{"formula": "KLiTa2O6", "sg": "Fm-3m", "xc": "r²SCAN+D3(BJ)", "remark": "doubtful", "hole mass (harmonic mean over directions) [m_e]": 1.541}
{"formula": "In4As2PSb", "sg": "I-4", "xc": "DFT (PBEsol)", "elastic constant C44 [GPa]": 33.82, "Poisson's ratio (Hill average)": 0.296, "Vickers hardness (empirical estimate) [GPa]": 3.870, "longitudinal speed of sound in a polycrystal [km/s]": 4.021, "transverse speed of sound in a polycrystal [km/s]": 2.166, "elastic Debye temperature [K]": 234.5}
{"formula": "InAlB2P4", "sg": "Pm", "xc": "HSE12s", "computed band gap [eV]": 0.7}
{"formula": "dihafnium sulfide", "sg": "P63/mmc", "case": "+1.5% biaxial strain in the (0001) plane, other dimensions held", "xc": "DFT (r2SCAN)", "remark": "without LO-TO splitting", "highest zone-center phonon [cm⁻¹]": 303}
{"formula": "InAlGa2As2Sb2", "sg": "Pm", "xc": "PET-OMAD-S (machine-learned potential)", "volume [Å³ per atom]": 27}
{"formula": "SrNiCuGa", "sg": "R3m", "xc": "rVV10", "density of states within about 0.2 eV of the Fermi level [states/eV per atom]": 0.546, "mean Fermi velocity [10⁵ m/s]": 5.553}
{"formula": "BaGd2O3", "sg": "C2/m", "xc": "optPBE-vdW", "density of states within about 0.4 eV of the Fermi level [states/eV per atom]": 1.036, "largest spin moment on one atom [μB]": 6.673}
{"formula": "CsLiCdS2", "sg": "I-4m2", "xc": "PBEsol+D3(BJ)", "computed band gap [eV]": 2.3}
{"formula": "TaNbMoP3", "sg": "Cm", "xc": "PET-MAD-S 1.6 (machine-learned potential)", "lowest optical phonon at the zone centre (negative if imaginary) [cm⁻¹]": 135.2}
{"formula": "GdOH", "sg": "P4/nmm", "xc": "DFT (PBEsol)", "electron effective mass [electron masses]": 0.37}
{"formula": "Mg2InN", "sg": "R-3m", "xc": "PET-OMat-S (machine-learned potential)", "elastic constant C44 [GPa]": 9.47, "Poisson's ratio (Hill average)": 0.292}
{"formula": "ordered Ga0.75Al0.25Sb", "sg": "P-43m", "case": "at 2 GPa", "xc": "DFT (PBEsol)", "remark": "without LO-TO splitting", "highest zone-center phonon [cm⁻¹]": 328}